When Rh2P [Fm-3m] is calculated with DFT (PBEsol), the ρ<sub>ph</sub>(300 K) along the highest-conductivity axis, with SOC is 3.97 micro-ohm cm, the maximum-to-minimum directional resistivity ratio including the spin-orbit interaction is 1.00, the ρ<sub>ph</sub>(77 K) from Ziman's formula (SOC included) is 0.51 micro-ohm cm, the temperature coefficient of the phonon-limited resistivity at 300 K with spin-orbit coupling is 0.383 % per K, the τ<sub>Drude</sub> (300 K, SOC) is 27.0 fs and the unscreened plasma energy ħω_p (PBEsol, spin-orbit interaction included) is 6.76 eV.
We ran DFT (PBEsol) on Hf<sub>2</sub>BeB [Amm2, #38] and found that its ρ<sub>ph</sub>(300 K) along the highest-conductivity axis, with SOC is 30.49 micro-ohm cm, its maximum-to-minimum directional resistivity ratio including the spin-orbit interaction is 2.91, its ρ<sub>ph</sub>(77 K) from Ziman's formula (SOC included) is 8.27 micro-ohm cm, its temperature coefficient of the phonon-limited resistivity at 300 K with spin-orbit coupling is 0.379 % per K, its τ<sub>Drude</sub> (300 K, SOC) is 6.7 fs and its unscreened plasma energy ħω_p (PBEsol, spin-orbit interaction included) is 3.89 eV.